{"compound": "Ni6Cu2C", "space_group": "Fm-3m", "system": "using the Ni6Zn2C cell parameters", "method": "DFT-LDA", "density of states within about 0.2 eV of the Fermi level [states/eV per atom]": 1.003}
{"compound": "NbS", "space_group": "P-6m2", "system": "-2% biaxial strain in the (10-10) plane", "method": "DFT (r2SCAN)", "density of states within about 0.2 eV of the Fermi level [states/eV per atom]": 0.575, "mean Fermi velocity [10⁵ m/s]": 5.863, "energy relative to the unstrained cell [meV/atom]": 14.58, "mean in-plane stress, positive in tension [GPa]": -7.713}
{"compound": "NiAl4Ga", "space_group": "P4/mmm", "system": "on the lattice of NiAl4Si", "method": "DFT-LDA", "density of states within about 0.2 eV of the Fermi level [states/eV per atom]": 0.249}
{"compound": "Y2Ru2Zn", "space_group": "Immm", "system": "+2.4% shear strain between [010] and [100]", "method": "r2SCAN+rVV10", "density of states within about 0.2 eV of the Fermi level [states/eV per atom]": 0.802, "energy relative to the unstrained cell [meV/atom]": 1.552, "shear stress [GPa]": 1.075}